Compound & Space group & Case & Functional & Remark & Result & observed \\
\hline
amorphous gallium-zinc oxide (1:5 Ga:Zn) & - & Zn atom (bonded to 3 O; to 4 O without the defect; 1.96 Å from the defect) at an O vacancy (charge 0; the missing O was bonded to 4 Zn; nearest metals Zn at 1.5 Å, Zn at 1.7 Å, Zn at 2.0 Å, Zn at 2.1 Å and Zn at 2.8 Å) & r2SCAN meta-GGA & not checked against measurements; a learned potential made the glass; with the core hole its sign may differ & Zn 1s XPS binding energy shift (initial-state approximation) referenced to the mean of all Zn sites in the defect-free film 0.64 eV; initial-state Zn 1s core-level shift (CLS) from the same atom's binding energy in the pristine structure 0.89 eV & - \\
niobium subnitride & P$\bar{3}$1m, trigonal & Ag solute, element-rich limits at μ$_i$ = μ$_i$(pure element) or where a vacancy formation energy reaches zero, other compounds neglected & PBEsol on r2SCAN geometries & not checked against measurements & Q$_{int}$ (equilibrium, Nb-rich, from the most stable site) 4.66 eV; Q$_{int}$ (equilibrium, N-rich, from the most stable site) 6.27 eV & - \\
freestanding (010)-oriented ZrO$_2$ thin film 8 cation layers thick, cut from the ferroelectric orthorhombic Pca2_1 phase & - & polar axis along c, in-plane lattice parameters relaxed, areas refer to the as-cut cell, clean surfaces & r2SCAN+rVV10 & not checked against measurements & average bond length in cation layer 1 from the surface (averaged over both surfaces) 2.087 Å; average bond length in cation layer 2 from the surface (averaged over both surfaces) 2.147 Å; average bond length in cation layer 3 from the surface (averaged over both surfaces) 2.155 Å; average bond length in cation layer 4 from the surface (averaged over both surfaces) 2.150 Å & - \\
wurtzite gallium mononitride & P6$_3$mc, hexagonal & $\mathrm{V_{Ga}}$–$\mathrm{F_{N}}$ complex, spin-polarized, total moment 1 μB at charge state 0 and 0 μB at charge state -1 & HISS & such values missed their lab check & FWHM at 0 K of the luminescence from electron capture by a centre of charge 0 0.46 eV; free-to-bound emission linewidth at 0 K (hole capture in charge state -1) 0.43 eV & - \\
thermal atomic layer deposition of TiSi$_2$ from TiBr$_4$ and then SiH$_2$Cl$_2$ on the silicon-terminated C54-TiSi$_2$(111) surface & - & doses: 10 Pa for 2 s then 100 Pa for 10 s, with 5 s purges & a mean-field microkinetic model on optB88-vdW//rev-vdW-DF2 (worse than guessing on published processes) & this model missed its lab check; saturation is unsure, as dense layers rebuild the surface; etching; that may be false, as this functional puts deposition too far uphill & net per-cycle Si growth at 400 °C -0.34 atoms/nm²; net per-cycle Ti growth at 400 °C -0.17 atoms/nm² & - \\
F-terminated amorphous Al$_2$O$_3$ (7.2 F nm⁻²) & - & reaction Ru(tmm)(CO)3 → Ru(tmm)(CO)2* + CO (Ru(tmm)(CO)3 = tricarbonyl(trimethylenemethane)ruthenium), 1.11 nm² supercell & r2SCAN+rVV10 & not checked against measurements; one patch of a glass that a learned potential made; the slab has a lower form & reaction energy to the adsorbed products, relative to the separated reactants 0.23 eV; overall reaction energy, separated reactants to separated products 0.47 eV; E$_{des}$ of the gaseous product 0.23 eV & - \\
amorphous indium gallium zinc oxide with an atomic ratio of In:Ga:Zn = 1:1:2 & - & O atom (neighbours Zn at 1.90 Å (which has 4 O), Zn at 1.93 Å (4 O), In at 2.14 Å (5 O)), quenched sample no. 5, free of defects & HSE06 ΔSCF on r2SCAN geometries & not checked against measurements; a learned potential made the glass & O 1s XPS binding energy shift vs. the mean over O atoms in the defect-free film -1.00 eV & - \\
gaseous iPr & - & name: isopropyl radical & B2GP-PLYP-D3(BJ)//ωB97X-D3(BJ) & not checked against measurements; more diffuse functions might bind the anion more; the ion is at best metastable & vertical electron detachment energy of the anion 0.09 eV & - \\
aqueous-phase reaction HF + Si(OH)(CH$_3$)$_2$(OSi(OH)$_3$) → SiF(OH)(CH$_3$)$_2$ + Si(OH)$_4$ & - & 1 M undissociated species in pure water, implicit solvent only & PBE0-D3(BJ)/SMD//B3LYP-D4 & checked against only a few measurements; the continuum hydrates HF too weakly & Gibbs free energy of reaction at 25 °C -37.1 kJ/mol & - \\
Hf$_{0.5}$Zr$_{0.5}$O$_2$:Ti (Pca2₁, Ti on 6.25% of cation sites) & - & (001) film, equibiaxial strain +1%, one SQS realization, cell contents Hf$_{15}$Zr$_{15}$Ti$_2$O$_{64}$ & r2SCAN+rVV10 & - & effective CN of Ti 5.5; average bond length of Ti 1.993 Å; effective CN of Hf 6.7; average bond length of Hf 2.134 Å; effective CN of Zr 6.7; average bond length of Zr 2.148 Å & - \\
amorphous InGaZnO4 of low density (5.24 g/cm³) & - & O atom (bonded to 2 In and 1 Ga at 1.87 to 2.13 Å), defect-free, quenched sample 2 & HSE06 on r2SCAN geometries & such values missed their lab check; a learned potential made the glass & ¹⁷O quadrupole coupling constant (C_Q) 5.59 MHz & - \\
hcp elemental ruthenium & P6$_3$/mmc, hexagonal & - & r2SCAN meta-GGA & - & a 2.704 Å; cell parameter along the c axis 4.262 Å & a = 2.71, c = 4.28 Å (hexagonal) \\
gaseous SiF2(OtBu) & - & name: (tert-butoxo)difluorosilicon & ωB97M-V//ωB97X-D3(BJ) & - & Si 3s character of the excess-electron orbital in the relaxed anion 39 %; Si 3p character of the excess-electron orbital in the relaxed anion 36 %; F 2p character of the excess-electron orbital in the relaxed anion 13 %; r.m.s. radius of the attached electron's orbital in the geometry-optimised anion 1.7 Å & - \\
gas-phase protolysis Mo(CH2CHCH2)Cp(CO)2 + CH3OH → Mo(CH2CHCH2)(CH3O)(CO)2 + CpH & - & - & transition-state theory with Eckart tunneling on r2SCAN-D4//ωB97X-D3(BJ) & the same calculation in ωB97M-V missed its lab check on rates; part of the path wasn't followed, so the barrier may be higher & base-10 logarithm of the limiting high-pressure rate constant k$_∞$ in cm³ molecule⁻¹ s⁻¹ at 100 °C -31.0; base-10 logarithm of the limiting high-pressure rate constant k$_∞$ in cm³ molecule⁻¹ s⁻¹ at 200 °C -27.5; base-10 logarithm of the limiting high-pressure rate constant k$_∞$ in cm³ molecule⁻¹ s⁻¹ at 300 °C -25.2; base-10 logarithm of the limiting high-pressure rate constant k$_∞$ in cm³ molecule⁻¹ s⁻¹ at 400 °C -23.5 & - \\
HfO2 & Pca21 & vacancy of O next to a vacancy of O, in its lowest form at each charge & r2SCAN meta-GGA & its two charges lie on unlike sites or axes; not checked against measurements & trap level E$_t$ − E$_v$ (2-/0) 4.36 eV; pressure coefficient of the (0/-2) transition level relative to the valence band maximum 13 meV/GPa; pressure derivative of the (0/-2) level depth below the conduction-band minimum -2 meV/GPa & - \\
isolated neutral Pt–Pt atom pair & - & most stable electronic state found within the spin-unrestricted approach & scalar-relativistic r2SCAN & - & N↑ − N↓ at 1.2 Å separation 2; N↑ − N↓ at 1.3 Å separation 2; N↑ − N↓ at 1.4 Å separation 2; N↑ − N↓ at 1.5 Å separation 2; N↑ − N↓ at 1.6 Å separation 2; N↑ − N↓ at 1.8 Å separation 2 & - \\
orthorhombic YF3 & Pnma & Ag on Y's site & HSE06 hybrid DFT & this charge state isn't settled & Ag–F nearest-neighbour bond length for charge +3 1.90 Å; off-center displacement of Ag (charge state +3) 0.61 Å; Ag–F nearest-neighbour bond length for charge +2 1.92 Å; off-center displacement of Ag (charge state +2) 0.49 Å; Ag–F nearest-neighbour bond length for charge +1 1.92 Å; off-center displacement of Ag (charge state +1) 0.41 Å & - \\
amorphous indium-gallium oxide (3:1 In:Ga) & - & In atom (bonded to 5 O at 2.02 to 2.31 Å), quenched sample no. 1, free of defects & r2SCAN meta-GGA & such values missed their lab check, which had only other elements; a learned potential made the glass & quadrupole coupling constant C_Q of ¹¹⁵In 180 MHz; quadrupole asymmetry parameter η 0.82 & - \\
bare Si(001)-2×1 surface & - & reaction PH3(g) → PH2* + H* (dissociative adsorption; PH2 goes to the Si atom and H to the Sn atom) at the two atoms of one dimer (bare Si and bare Sn), 2.36 nm² surface cell & transition-state theory on r2SCAN+rVV10 & this method missed its lab check on barriers & base-10 logarithm of the rate constant (s⁻¹) at 800 °C, with the adsorbed state as the initial state 7.7; base-10 logarithm of the rate constant (s⁻¹) at 1000 °C, with the adsorbed state as the initial state 8.5 & - \\
gas-phase reaction GeMe3(GeH3) → GeMe3 + GeH3 & - & - & ωB97M-V//PBE0-D3(BJ) in PySCF & - & bond dissociation enthalpy, ΔH_298 295.4 kJ/mol & - \\
diamond cubic Si & Fd-3m & Au on Si's site next to interstitial H, net spin 2 μB at charge 0 and 1 μB at charge -1 & DD-r2SCAN & the spin is unsure; one vibration describes it poorly; such barriers missed their lab check, and real ones can be far lower & Marcus barrier for electron capture in charge state 0 0.18 eV & - \\
gas-phase dissociative electron attachment e⁻ + WCp(CO)(NO) → WCp(CO)⁻ + NO & - & - & r2SCAN-D4//ωB97X-D3(BJ) & not checked against measurements; a ground state's spin is unsure & thermochemical reaction threshold ΔE(0 K) 3.15 eV & - \\
wurtzite-structure GaN containing 4.17 at.% magnesium and 4.17 at.% germanium relative to total cations & - & zero stress, one Ga$_{44}$Mg$_2$Ge$_2$N$_{48}$ special quasirandom structure (SQS), single-domain & DFT-LDA & the same calculation in r2SCAN+rVV10 missed its lab check & d$_{33}$ 2.9 pm/V; d$_{31}$ -1.5 pm/V; d$_{15}$ -3.5 pm/V; d33,f (clamped film, along c) 2.12 pm/V & - \\
gas-phase dissociative electron attachment e⁻ + Mg(SMe)2 → Mg(SMe) + SMe⁻ & - & - & ωB97M-V//ωB97X-D3(BJ) & not checked against measurements & thermochemical reaction threshold ΔE(0 K) 1.44 eV & - \\